Simulation summary

When an N vacancy near the interface of SiO2 on Si3N4 (model 2) (at a depth of 4.9 Å in amorphous Si3N4 from interface 2, 3-fold coordinated by Si) is calculated with HSE06 (remark: one site in one model; a metastable level; not converged with the cell's size; this method missed its lab check; includes rebonding), the vertical charge transition level above the VBM of amorphous Si3N4 (charge +1 → 0) is 4.48 eV, the Franck-Condon relaxation energy in charge state 0 after the vertical transition from +1 is 1.79 eV, the vertical charge transition level above the VBM of amorphous Si3N4 (charge 0 → +1) is 0.92 eV, the Franck-Condon relaxation energy in charge state +1 after the vertical transition from 0 is 1.76 eV and the mass-weighted atomic displacement on charge capture or emission, ΔQ (+1/0) is 6.5 amu^½ Å.